Q: What does harmonic transition-state theory on optB88-vdW//rev-vdW-DF2 give for the reaction Co(iPr-dad)2* → Co(CH3CH(CH3)NCHCNCH(CH3)CH3)(iPr-dad)* + H* on Co/Si-terminated CoSi(100) precovered with 0.6 iPr-dad per nm² (1.56 nm² cell, iPr-dad: 1,4-diisopropyl-1,4-diazabutadiene) (remark: the same calculation in rev-vdW-DF2 missed its lab check on clean surfaces' barriers; any barrier to entering the layer is left out; may be too fast, as any rise to the separated fragments isn't counted)?
A: The log10 of the reaction probability per collision from the gas (300 °C, if the layer doesn't block it) is 0.0.

Q: What does harmonic transition-state theory on RPBE//rev-vdW-DF2 give for the reaction Ru(C2H5)Cp(CO)2* → Ru(C2H5)Cp(CO)* + CO* on Ru(0001) precovered with 7.5 CO per nm² (slab area 1.59 × 10⁻¹⁴ cm² per cell) (remark: may be too fast, as any rise to the separated fragments isn't counted)?
A: The log10 of the reaction probability per collision from the gas (300 °C, if the layer doesn't block it) is -24.1.

Q: What does harmonic transition-state theory on r²SCAN+rVV10//rev-vdW-DF2 give for the reaction SiH3N(CH3)2* → SiH2N(CH3)2* + H* on Si-terminated tetragonal MoSi2(112) precovered with 16.9 Si per nm² (1.24 nm² cell) (remark: the same calculation in rev-vdW-DF2 missed its lab check on clean surfaces' barriers; the layer has a lower arrangement that the search missed; the surface itself rearranges; the layer rearranges into a lower form than its reference; may be too fast, as any rise to the separated fragments isn't counted)?
A: The log10 of the reaction probability per collision from the gas (300 °C) is -4.3.

Task: estimate the harmonic transition-state theory on rev-vdW-DF2 result for the splitting of surface-bound SiH₂I₂ into adsorbed SiHI₂ and one hydrogen adatom on the silicon-terminated (112) face of tetragonal WSi₂ precovered with 5.6 iodine atoms per square nanometer (slab area 1.24 × 10⁻¹⁴ cm² per cell) (remark: this method missed its lab check on clean surfaces' barriers; the layer has a lower arrangement that the search missed; the barrier may be too high, as the path starts above the reactants' lowest state; the surface itself rearranges; the layer rearranges into a higher form than its reference, and a lower one may exist; may include a further rebuilding of the surface; a lower path, on which other bonds change too, may exist).
Answer: log10 of the reaction probability per collision from the gas (300 °C, if the layer doesn't block it) -20.2

Q: What does harmonic transition-state theory on optB88-vdW//rev-vdW-DF2 give for the dissociation of adsorbed SiHCl₃ into adsorbed SiHCl₂ and Cl on the Ta-covered, Si-terminated TaSi₂(101̄2) surface (17.7 Ta nm⁻²) (slab area 1.53 × 10⁻¹⁴ cm² per cell) (remark: the same calculation in rev-vdW-DF2 missed its lab check on clean surfaces' barriers; the layer has a lower arrangement that the search missed; the saddle is mainly another motion than the bond's breaking; further bonds break past the saddle)?
A: The log10 of the reaction probability per collision from the gas (300 °C) is 0.0.

Q: What does harmonic transition-state theory on rev-vdW-DF2 give for the reaction (CH3)3CNH2* → (CH3)3CNH* + H* on Mo(110) precovered with 1.8 CH2CHCHCH2 per nm² (1.12 nm² cell) (remark: this method missed its lab check on clean surfaces' barriers; the layer has a lower arrangement that the search missed; any barrier to entering the layer is left out; may be too fast, as any rise to the separated fragments isn't counted)?
A: The log10 of the reaction probability per collision from the gas (300 °C, if the layer doesn't block it) is 0.0.

Task: estimate the harmonic transition-state theory on r²SCAN+rVV10//rev-vdW-DF2 result for the elementary step SiH₃N(CH₃)₂(ads) → SiH₂N(CH₃)₂(ads) + H(ads) on PF₃-precovered (2.9 nm⁻²) δ-Ni₂Si(100) with Ni termination, indexed in the b < a < c setting (slab area 1.05 × 10⁻¹⁴ cm² per cell) (remark: the same calculation in rev-vdW-DF2 missed its lab check on clean surfaces' barriers; the layer rearranges into a higher form than its reference, and a lower one may exist; may be too fast, as any rise to the separated fragments isn't counted).
Answer: log10 of the reaction probability per collision from the gas (300 °C, if the layer doesn't block it) 0.0

Q: What does harmonic transition-state theory on rev-vdW-DF2 give for N₂H₄* → 2 NH₂* on Cp-precovered Rh(111) (1.3 Cp/nm²) (slab area 1.57 × 10⁻¹⁴ cm² per cell) (remark: this method missed its lab check on clean surfaces' barriers; any barrier to entering the layer is left out)?
A: The log10 of the reaction probability per collision from the gas (300 °C, if the layer doesn't block it) is 0.0.

Task: estimate the harmonic transition-state theory on optB88-vdW//rev-vdW-DF2 result for Ir(CH₂CHCH₂)(CO)₃* → Ir(CO)₃* + CH₂CHCH₂* on Ir(111) precovered with 7.4 O atoms/nm² (slab area 1.61 × 10⁻¹⁴ cm² per cell) (remark: the same calculation in rev-vdW-DF2 missed its lab check on clean surfaces' barriers; the barrier may be far too high, as the path may not begin at the reactant's lowest pose; a lower path, on which other bonds change too, may exist; may be too fast, as any rise to the separated fragments isn't counted).
Answer: log10 of the reaction probability per collision from the gas (300 °C, if the layer doesn't block it) -2.2

Q: What does harmonic transition-state theory on r²SCAN+rVV10//rev-vdW-DF2 give for the reaction Ni(iPr-amd)2* → Ni(CH3CH(CH3)NC(CH2)NCH(CH3)CH3)(iPr-amd)* + H* on Ni/Si-terminated NiSi(111) precovered with 0.6 iPr-amd per nm² (1.54 nm² cell, iPr-amd: N,N'-diisopropylacetamidinate) (remark: the same calculation in rev-vdW-DF2 missed its lab check on clean surfaces' barriers; may be too fast, as any rise to the separated fragments isn't counted)?
A: The log10 of the reaction probability per collision from the gas (300 °C, if the layer doesn't block it) is 0.0.

Q: What does harmonic transition-state theory on RPBE//rev-vdW-DF2 give for the reaction Ti(CH3)2Cp2* → Ti(CH3)Cp2* + CH3* on Si-terminated C54-TiSi2(111) precovered with 7.7 CH3 per nm² (slab area 1.82 × 10⁻¹⁴ cm² per cell) (remark: the surface itself rearranges; may be too fast, as any rise to the separated fragments isn't counted)?
A: The log10 of the reaction probability per collision from the gas (300 °C, if the layer doesn't block it) is -24.1.

Q: What does harmonic transition-state theory on RPBE//rev-vdW-DF2 give for the reaction SiCl4* → SiCl3* + Cl* on Si-terminated NiSi2(111) precovered with 8.7 Cl per nm² (1.15 nm² cell) (remark: the barrier may be too high, as the path starts above the reactants' lowest state; the surface itself rearranges; the layer rearranges into a higher form than its reference, and a lower one may exist; the barrier may be too low, as DFT didn't follow the whole path; may be too fast, as any rise to the separated fragments isn't counted)?
A: The log10 of the reaction probability per collision from the gas (300 °C, if the layer doesn't block it) is -39.0.

Task: estimate the harmonic transition-state theory on r²SCAN+rVV10//rev-vdW-DF2 result for the reaction Sc(acac)3* → Sc(acac)2* + acac* on Al/Sc-terminated Al3Sc(111) precovered with 3.4 C2H5 per nm² (2.03 nm² cell, acac: acetylacetonate) (remark: the same calculation in rev-vdW-DF2 missed its lab check on clean surfaces' barriers; DFT didn't follow the whole path; may be too fast, as any rise to the separated fragments isn't counted).
Answer: log10 of the reaction probability per collision from the gas (300 °C, if the layer doesn't block it) -4.5

Q: What does harmonic transition-state theory on RPBE//rev-vdW-DF2 give for the elementary step PtCl₂(CO)₂* → PtCl(CO)₂* + Cl* on the Si-precovered (15.8 per nm²) Si-terminated PtSi(011) surface, axes b < a < c (slab area 1.58 × 10⁻¹⁴ cm² per cell) (remark: the barrier may be too high, as the path starts above the reactants' lowest state; the saddle has no imaginary mode on a rigid slab; the search may have missed a lower arrangement of the layer; the saddle is mainly another motion than the bond's breaking; may be too fast, as any rise to the separated fragments isn't counted)?
A: The log10 of the reaction probability per collision from the gas (300 °C) is -7.0.

Task: estimate the harmonic transition-state theory on RPBE//rev-vdW-DF2 result for the reaction Cu(hfac)(cod)* → Cu(CF3C(O)CC(CF3)O)(cod)* + H* on Al-terminated θ-CuAl2(001) precovered with 3.8 CH3 per nm² (1.83 nm² cell, cod: 1,5-cyclooctadiene, hfac: hexafluoroacetylacetonate) (remark: the surface itself rearranges; the search may have missed a lower arrangement of the layer; may be too fast, as any rise to the separated fragments isn't counted).
Answer: log10 of the reaction probability per collision from the gas (300 °C, if the layer doesn't block it) -22.2

Task: estimate the harmonic transition-state theory on rev-vdW-DF2 result for the reaction AlH3(N(CH3)3)* → AlH3* + N(CH3)3* on Al-terminated Al3Ti(110) precovered with 3.6 N(CH3)2 per nm² (slab area 1.4 × 10⁻¹⁴ cm² per cell) (remark: this method missed its lab check on clean surfaces' barriers; getting through the layer probably has a higher barrier; no saddle, as the path falls straight to the products; may be too fast, as any rise to the separated fragments isn't counted).
Answer: log10 of the reaction probability per collision from the gas (300 °C, if the layer doesn't block it) -0.4